Computed values

According to GGA-PBE, orthorhombic CdCaF$_4$ (Pmmn) (remark: without LO-TO splitting) has a top optical phonon of 377 cm⁻¹.
At the PET-OMat-S (machine-learned potential) level, monoclinic Pd$_2$Co$_2$Fe (C2/m) (remark: without LO-TO splitting) shows a top optical phonon of 254 cm⁻¹.
At the MACE-MPA-0+D3(BJ) (machine-learned potential) level, InAlO3 (R3c) (remark: without LO-TO splitting) shows a top optical phonon of 673 cm⁻¹.
According to rigid-ion Morse (force field), rhombohedral AlScO$_3$ (R$\bar{3}$) (remark: without LO-TO splitting) has a top optical phonon of 844 cm⁻¹.
At the PET-OMAD-S (machine-learned potential) level, monoclinic Ti$_6$C$_5$N (C2/m) (remark: without LO-TO splitting) shows a top optical phonon of 717 cm⁻¹.
At the LDA level, rhombohedral AlGaAsSb (R3m) (remark: without LO-TO splitting) shows a top optical phonon of 329 cm⁻¹.
According to SevenNet-0 (machine-learned potential), BaPd2SbBi (Pmm2) (remark: without LO-TO splitting) has a top optical phonon of 155 cm⁻¹.
At the GGA-PBEsol level, Mg2SnSiN4 (I-4) (remark: without LO-TO splitting) shows a top optical phonon of 767 cm⁻¹.
At the Stillinger-Weber (force field) level, tetragonal Hg$_4$CdS$_5$ (I$\bar{4}$m2) (remark: without LO-TO splitting) shows a top optical phonon of 365 cm⁻¹.
According to PET-OMat-S (machine-learned potential), CdSnSb2 (P3m1) (remark: without LO-TO splitting) has a top optical phonon of 173 cm⁻¹.
According to GGA-PBEsol, TaMoC2 (Imm2) (remark: without LO-TO splitting) has a top optical phonon of 637 cm⁻¹.
At the PET-OMat-S (machine-learned potential) level, trigonal Ge$_3$C (P3m1) (remark: without LO-TO splitting) shows a top optical phonon of 572 cm⁻¹.